DFT results

1. ScAu5 (010) (C2/m), thickness t = 4.1 Å: MS1 (remark: doubtful: it includes the strain energy of another functional's geometry) surface energy σ 1.24 J m-2
2. Ru4Ir (R-3m), (10-11) surface, 4.6 Å film: LDA (remark: doubtful: it includes the strain energy of another functional's geometry) surface energy σ 3.54 J m-2
3. Pu (Fddd), (010) surface, 9.7 Å film: PBEsol+SOC surface energy σ 2.22 J m-2
4. VWAsP (010) (Pmn21), thickness t = 17.1 Å: HSE (remark: doubtful: it includes the strain energy of another functional's geometry) surface energy σ 2.20 J m-2
5. Ti5Nb2 (001) (C2/c), thickness t = 5.4 Å: HSE (remark: doubtful: it includes the strain energy of another functional's geometry) surface energy σ 2.25 J m-2
6. AlGeP (11-20) (P3m1), thickness t = 5.9 Å: LDA (remark: doubtful: it includes the strain energy of another functional's geometry) surface energy σ 1.16 J m-2
7. Ti6CO2 (Pnnm), (001) surface, 17.8 Å film: r²SCAN+D3(BJ)-ATM (remark: doubtful: it includes the strain energy of another functional's geometry) surface energy σ 2.31 J m-2
8. HfAgZn (110) (I4mm), thickness t = 10.8 Å: GGA-PBEsol surface energy σ 1.52 J m-2
9. Co2Pd6Ni (100) (Fmmm), thickness t = 7.6 Å: EAM (force field) surface energy σ 1.71 J m-2
10. Hf3N4 (trihafnium tetranitride) (R-3m), (11-20)-oriented surface, thickness t = 5.1 Å: GGA-PBEsol surface energy σ 2.58 J m-2
11. BaAgSbSe3 (001) (P21/m), thickness t = 9.0 Å: optPBE-vdW (remark: doubtful: it includes the strain energy of another functional's geometry) surface energy σ 0.39 J m-2
12. MgLa2Zn (P4/mmm), (110) surface, 8.0 Å film: GGA-PBEsol surface energy σ 0.91 J m-2